Calculated properties

compound; symmetry; system; theory; elastic strain energy [meV per atom]; mean in-plane stress (negative in compression) [GPa]
HfSiC2; R3m; +2% biaxial strain in the (0001) plane, other dimensions held; rev-vdW-DF2; 11.78; 6.847